With r²SCAN with semicore states, we obtain for an O atom (bonded to 2 In, 1 Ga and 1 Zn at 1.85 to 2.34 Å) in amorphous InGaZnO_x (In/Ga/Zn molar ratio 5/1/3) (quenched structure 1, no defects) (remark: such values missed their lab check; a learned potential made the glass) an oxygen-17 quadrupolar coupling C_Q of -2.69 MHz. Calculations on an O atom (bonded to 3 In and 1 Zn; 3.11 Å from the defect) at an O vacancy holding one H (charge +1; as H on metal; the missing O was bonded to 1 In and 2 Zn; nearest metals In at 1.8 Å, Zn at 2.1 Å, Zn at 2.7 Å, In at 3.6 Å and In at 3.6 Å) in amorphous oxide of In and Zn in the atomic ratio 5:1 with r2SCAN meta-GGA (remark: such values missed their lab check; a learned potential made the glass) yield an oxygen-17 quadrupolar coupling C_Q of -1.93 MHz and an EFG tensor asymmetry of 0.56. Calculations on an O atom (bonded to 2 In, 1 Ga and 1 Zn; 3.00 Å from the defect) at interstitial H (charge -1; as H on metal; nearest metals Ga at 1.7 Å, Zn at 1.7 Å, Zn at 3.4 Å, In at 3.6 Å and Zn at 3.6 Å) in a-InGaZnO4 at a low density of 4.75 g/cm³ with HSE06 on r²SCAN geometries (remark: such values missed their lab check; a learned potential made the glass; usually not the lowest form at this charge) yield an oxygen-17 quadrupolar coupling C_Q of 2.05 MHz. With r²SCAN with semicore states, we obtain for an O atom (bonded to 2 Ga and 1 Zn at 1.80 to 1.98 Å) in amorphous oxide of Ga and Zn in the atomic ratio 2:1 (quenched structure 1, no defects) (remark: such values missed their lab check; a learned potential made the glass; the sign means little, as η is near 1) an oxygen-17 quadrupolar coupling C_Q of 4.83 MHz. With r2SCAN meta-GGA, we obtain for an O atom (bonded to 4 In; 2.41 Å from the defect) at an O vacancy holding two H (charge +2; as one H on metal and a hydroxyl; the missing O was bonded to 3 In; nearest metals In at 1.9 Å, In at 2.1 Å, In at 2.3 Å, In at 3.1 Å and Ga at 3.3 Å) in amorphous InGaZnO_x (In/Ga/Zn molar ratio 2/1/1) (remark: such values missed their lab check; a learned potential made the glass) an oxygen-17 quadrupolar coupling C_Q of -1.57 MHz and an EFG tensor asymmetry of 0.64. With r2SCAN meta-GGA, we obtain for an O atom (bonded to 2 In and 2 Zn; 2.51 Å from the defect) at interstitial H (charge -1; as a hydroxyl; nearest metals Ga at 2.4 Å, In at 2.4 Å, Zn at 2.5 Å, Zn at 2.7 Å and In at 3.1 Å) in amorphous InGaZnO_x (In/Ga/Zn molar ratio 2/2/1) (remark: such values missed their lab check; a learned potential made the glass; metals trap two of the electrons, and in HSE06 such forms are almost never as stable as charge +1; includes a lasting rearrangement of the glass) an oxygen-17 quadrupolar coupling C_Q of 3.33 MHz and an EFG tensor asymmetry of 0.76. Calculations on an O atom (bonded to 1 In, 1 Ga and 2 Zn; 2.99 Å from the defect) at an O vacancy holding one H (charge -1; as H on metal; the missing O was bonded to 2 In and 2 Ga; nearest metals Ga at 2.0 Å, In at 2.1 Å, In at 2.2 Å, Ga at 2.2 Å and In at 3.5 Å) in amorphous In-Ga-Zn oxide (In:Ga:Zn = 3:2:1) with r2SCAN meta-GGA (remark: such values missed their lab check; a learned potential made the glass; metals trap two of the electrons, and in HSE06 such forms are almost never as stable as charge +1) yield an oxygen-17 quadrupolar coupling C_Q of -3.61 MHz and an EFG tensor asymmetry of 0.88. With r2SCAN meta-GGA, we obtain for an O atom (bonded to 3 In; to 4 In without the defect; 2.15 Å from the defect) at an O vacancy (charge +2; the missing O was bonded to 4 In; nearest metals In at 2.1 Å, In at 2.3 Å, In at 2.3 Å, In at 2.6 Å and Zn at 3.0 Å) in amorphous In-Zn oxide (In:Zn = 1:1) (remark: such values missed their lab check; a learned potential made the glass) an oxygen-17 quadrupolar coupling C_Q of 4.22 MHz and an EFG tensor asymmetry of 0.44. With HSE06 on r²SCAN geometries, we obtain for an O atom (bonded to 1 In, 1 Ga and 1 Zn at 1.82 to 2.17 Å) in amorphous InGaZnO_x (In/Ga/Zn molar ratio 1/1/2) (quenched structure 1, no defects) (remark: such values missed their lab check; a learned potential made the glass) an oxygen-17 quadrupolar coupling C_Q of 5.67 MHz. Calculations on an O atom (bonded to 3 Ga; 2.71 Å from the defect) at interstitial H (charge -1; as a hydroxyl; nearest metals Zn at 2.5 Å, Zn at 2.6 Å, Zn at 2.7 Å, Ga at 2.8 Å and Ga at 2.8 Å) in amorphous InGaZnO_x (In/Ga/Zn molar ratio 1/3/6) with HSE06 on r²SCAN geometries (remark: such values missed their lab check; a learned potential made the glass; metals trap two of the electrons, and in HSE06 such forms are almost never as stable as charge +1) yield an oxygen-17 quadrupolar coupling C_Q of 5.98 MHz. With HSE06 on r²SCAN geometries, we obtain for an O atom (bonded to 3 Ga; 2.47 Å from the defect) at an O vacancy (charge +2; the missing O was bonded to 3 Ga; nearest metals Ga at 1.8 Å, Ga at 2.2 Å, Ga at 2.4 Å, Ga at 2.4 Å and Ga at 3.2 Å) in amorphous form of Ga2O3 (remark: such values missed their lab check; a learned potential made the glass; includes a lasting rearrangement of the glass) an oxygen-17 quadrupolar coupling C_Q of 5.74 MHz. Calculations on an O atom (bonded to 1 In and 2 Zn; to 2 In and 2 Zn without the defect; 2.83 Å from the defect) at an O vacancy (charge +2; the missing O was bonded to 4 Zn; nearest metals Zn at 2.4 Å, Zn at 2.5 Å, Zn at 2.6 Å, Zn at 2.6 Å and Zn at 3.3 Å) in amorphous oxide of In and Zn in the atomic ratio 1:3 with LAK on r²SCAN geometries (remark: such values missed their lab check; a learned potential made the glass; includes a lasting rearrangement of the glass) yield an oxygen-17 quadrupolar coupling C_Q of 3.20 MHz.